compound  symmetry  case  theory  remark  result
added Ni atom in a-Y₂Si₂O₇  -  charge state +3, ground-state site in each structural model, averaged over models  r2SCAN meta-GGA  a learned potential made the glass  Bader charge of Ni 1.41 e; net spin moment 1 μB
niobium boride NbB₂  P6/mmm  Ni(Nb) center  r2SCAN meta-GGA  -  Bader charge of Ni 0.29 e; magnetic moment of Ni 0 μB; relaxation volume -1.2 Å³; shortest Ni-B distance 2.07 Å